| Formula | Space group | Case | Method | Remark | E_surf [J m-2] |
|---|---|---|---|---|---|
| Tl2Se3 | R-3m | (10-10) surface | r²SCAN+rVV10 | perhaps lowered by a distortion | 0.40 |
| TiBeSi (0 1 1) | No. 62 | - | r2SCAN | - | 2.17 |
| Y5Ge4Se14 (0 1 0) | No. 1 | - | r²SCAN+rVV10 | - | 0.49 |
| K3MoF6 (2 1 1) | No. 206 | - | r2SCAN | perhaps lowered by a distortion | 0.47 |